- c-Zr<sub>3</sub>N<sub>4</sub>: DFT-r2SCAN formation energy -1.75 eV/atom
- Zn<sub>2</sub>HfO<sub>4</sub> (C2/m): DFT-r2SCAN density 7.59 g/cm³, energy above competing phases 42 meV/atom, cohesive energy 5.48 eV/atom
- In2RuMoSe6 (P-1): r²SCAN+rVV10 calculated band gap 0.00 eV
- Mo(N<sub>3</sub>)<sub>3</sub> (Pm-3m), double counting: following, bands: r2scan, kelvin: 600: r²SCAN+DMFT at 600 K, paramagnetic paramagnet's gap by DMFT 0.0 eV, mass enhancement by DMFT 1.26, electronic heat capacity coefficient γ by DMFT, per formula unit 9.4 mJ/(mol K²), paramagnet's largest lasting local moment along one axis by DMFT 0.42 μB, largest instantaneous local moment along one axis by DMFT 1.75 μB
- CaNi<sub>4</sub>Ga<sub>2</sub> (301) surface (P4<sub>2</sub>/mnm), no spin: DFT-r2SCAN surface energy 1.49 J/m2
- Mg<sub>2</sub>ZrO<sub>3</sub> (P31m): DFT-r2SCAN net magnetic moment 0.00 μB/atom
- Pt<sub>3</sub>Se<sub>2</sub> (R32): r²SCAN+rVV10 formation energy -0.08 eV/atom
- Y<sub>3</sub>ZrO<sub>6</sub> (R-3): DFT-r2SCAN volume 14.5 Å³/atom
- CuPtSe<sub>2</sub> (P3m1): r²SCAN+rVV10 density 8.94 g/cm³, energy above competing phases 228 meV/atom, cohesive energy 4.03 eV/atom, states at Fermi level 0.45 per eV per atom
- Sr<sub>5</sub>PtC<sub>2</sub>S<sub>2</sub> (C2/m): DFT-r2SCAN net magnetic moment 0.00 μB/atom
- FeCoAl<sub>4</sub> (P4/mmm): DFT-PBEsol shear modulus 76 GPa, Young's modulus 197 GPa
- PdTiF<sub>6</sub> (Fm-3m): DFT-HSE06 calculated least direct gap 4.39 eV